DFT results

GW (G0W0@PBE) gives B2 KCl [#221] a calculated direct band gap of 7.848 eV. Experimentally, KCl (NaCl type, Fm-3m) has a band gap of 8.5 eV.
r²SCAN gives ordered Cd₀.₂Zn₀.₈S₀.₆Se₀.₄ [#160] a calculated direct band gap of 1.838 eV.
HSE06@PBE gives SiC [#156] (+2.25% shear, axes [0001] and [1-100]) a calculated direct band gap of 3.852 eV. In the lab, unstrained SiC (3C, F-43m) shows a smallest direct gap of 6.0 eV (298 K).
HSE06@PBE predicts that ordered MoSe₀.₇₅Te₁.₂₅ [#6] (biaxial ε∥ = -2%, (001) plane) has a calculated direct band gap of 1.226 eV.